Calculated properties

When Cu2SnGeO6 (R3) is calculated with MACE-MPA-0 (machine-learned potential), the C11 is 234.4 GPa, the C12 is 155.2 GPa, the C13 is 93.31 GPa, the C33 is 202.9 GPa and the C44 is -6.05 GPa.
We ran DFT-LDA on a 2D slab of ZrSSe and found that its lowest Γ-point phonon frequency excluding acoustic modes (imaginary reported as negative) is 115.7 cm-1.